MVS run on zinc tin arsenide Zn2SnAs3 (Cm, #8) finished: calculated bandgap energy = 0.00 eV
HSE06 run on MoCs3O3F3 (R3, #146) finished: calculated bandgap energy = 5.67 eV